First-principles data

Sn4SiGe3N8 (space group P1) by GGA-PBEsol → mean electron mass 0.49 electron masses
ferrous iodide (FeI$_{2}$), 2D sheet, biaxial in-plane strain ε = -2.4% by PW91 → work function 4.90 eV
Sc4GaAl3N8 (space group Pm), +2% uniaxial strain along [100] by mBJ → theoretical smallest direct gap 1.644 eV
ZrSn$_{4}$S$_{10}$ (space group P$\bar{3}$m1), ε$_{biax}$ = +1.6% in the (0001) plane by PET-OMat-S+D3(BJ) (machine-learned potential) → energy relative to the unstrained cell 5.116 meV/atom, mean in-plane stress, positive in tension 2.169 GPa